First-principles data

Calculations on InCuSe2 in P-4m2, No. 115 with r2SCAN+rVV10 yield a colour CIELAB (L*) of 59, a colour CIELAB (a*) of 2, a colour CIELAB (b*) of 2 and a colour CIELAB (C*) of 3.

Calculations on PaEuP2 in R-3m, No. 166 with DFT-r2SCAN yield a colour CIELAB (L*) of 69, a colour CIELAB (a*) of -1, a colour CIELAB (b*) of -1 and a colour CIELAB (C*) of 2.

With DFT-r2SCAN, we obtain for PtCaGeSi in Cmcm, No. 63 a colour CIELAB (L*) of 68, a colour CIELAB (a*) of 4, a colour CIELAB (b*) of -4 and a colour CIELAB (C*) of 6.

With DFT-r2SCAN, we obtain for AgCu3 in P21/m, No. 11 a colour CIELAB (L*) of 86, a colour CIELAB (a*) of 1, a colour CIELAB (b*) of 7 and a colour CIELAB (C*) of 7.

Calculations on ZnAu7Sr2 in P-4m2, No. 115 with DFT-r2SCAN yield a colour CIELAB (L*) of 79, a colour CIELAB (a*) of 6, a colour CIELAB (b*) of 12 and a colour CIELAB (C*) of 14.

With r2SCAN+rVV10, we obtain for Bi in Pmmn, No. 59 a colour CIELAB (L*) of 94, a colour CIELAB (a*) of -1, a colour CIELAB (b*) of 0.00 and a colour CIELAB (C*) of 1.

Calculations on La2AgAu in Pm with DFT-r2SCAN yield a colour CIELAB (L*) of 80, a colour CIELAB (a*) of 3, a colour CIELAB (b*) of 16 and a colour CIELAB (C*) of 17.

Calculations on Ga4Au5Sr2 in Fmmm, No. 69 with DFT-r2SCAN yield a colour CIELAB (L*) of 83, a colour CIELAB (a*) of 1, a colour CIELAB (b*) of 7 and a colour CIELAB (C*) of 7.

Calculations on Sn2PdHf6 in P-62m, No. 189 with DFT-r2SCAN yield a colour CIELAB (L*) of 78, a colour CIELAB (a*) of 1, a colour CIELAB (b*) of 4 and a colour CIELAB (C*) of 4.

Calculations on CoFeMnTa in F-43m, No. 216 with DFT-r2SCAN yield a colour CIELAB (L*) of 79, a colour CIELAB (a*) of -2, a colour CIELAB (b*) of 0.00 and a colour CIELAB (C*) of 2.

Calculations on Mo7V5 in C2/m, No. 12 with DFT-r2SCAN yield a colour CIELAB (L*) of 82, a colour CIELAB (a*) of -1, a colour CIELAB (b*) of 2 and a colour CIELAB (C*) of 2.

With DFT-r2SCAN, we obtain for Pd9Ti2Sc in P4/mmm, No. 123 a colour CIELAB (L*) of 83, a colour CIELAB (a*) of 4, a colour CIELAB (b*) of 3 and a colour CIELAB (C*) of 5.

Calculations on RuMg4 in I4/m, No. 87 with DFT-r2SCAN yield a colour CIELAB (L*) of 75, a colour CIELAB (a*) of 2, a colour CIELAB (b*) of -12 and a colour CIELAB (C*) of 12.

With DFT-r2SCAN, we obtain for CrFe2Zn in Cmm2 a colour CIELAB (L*) of 81, a colour CIELAB (a*) of 0.00, a colour CIELAB (b*) of 3 and a colour CIELAB (C*) of 3.

Calculations on Rh2TaHf3 in P4/mmm, No. 123 with DFT-r2SCAN yield a colour CIELAB (L*) of 78, a colour CIELAB (a*) of 4, a colour CIELAB (b*) of 11 and a colour CIELAB (C*) of 12.

Calculations on Bi3Ba6O2 in I4/mmm, No. 139 with r2SCAN+rVV10 yield a colour CIELAB (L*) of 58, a colour CIELAB (a*) of -1, a colour CIELAB (b*) of -4 and a colour CIELAB (C*) of 4.

Calculations on PdNiMg2 in P4/mmm, No. 123 with DFT-r2SCAN yield a colour CIELAB (L*) of 80, a colour CIELAB (a*) of 1, a colour CIELAB (b*) of 5 and a colour CIELAB (C*) of 5.

With DFT-r2SCAN, we obtain for Mo2Zr2C3 in C2/m, No. 12 a colour CIELAB (L*) of 77, a colour CIELAB (a*) of -1, a colour CIELAB (b*) of 5 and a colour CIELAB (C*) of 5.

Calculations on Ga2Pt2Ti in Pmmn, No. 59 with DFT-r2SCAN yield a colour CIELAB (L*) of 78, a colour CIELAB (a*) of -5, a colour CIELAB (b*) of 3 and a colour CIELAB (C*) of 6.

Calculations on SrAuSn in C2/m with DFT-r2SCAN yield a colour CIELAB (L*) of 78, a colour CIELAB (a*) of -3, a colour CIELAB (b*) of 2 and a colour CIELAB (C*) of 4.

With DFT-r2SCAN, we obtain for Sr5In4 in C2/m a colour CIELAB (L*) of 78, a colour CIELAB (a*) of -2, a colour CIELAB (b*) of 8 and a colour CIELAB (C*) of 8.

With DFT-r2SCAN, we obtain for AgPdBa2 in P4/mmm, No. 123 a colour CIELAB (L*) of 75, a colour CIELAB (a*) of 0.00, a colour CIELAB (b*) of -2 and a colour CIELAB (C*) of 2.

Calculations on IrCoHf2 in P4/mmm, No. 123 with DFT-r2SCAN yield a colour CIELAB (L*) of 73, a colour CIELAB (a*) of -2, a colour CIELAB (b*) of 3 and a colour CIELAB (C*) of 3.

Calculations on Ag3Cu2 in C2/m, No. 12 with DFT-r2SCAN yield a colour CIELAB (L*) of 91, a colour CIELAB (a*) of 3, a colour CIELAB (b*) of 13 and a colour CIELAB (C*) of 13.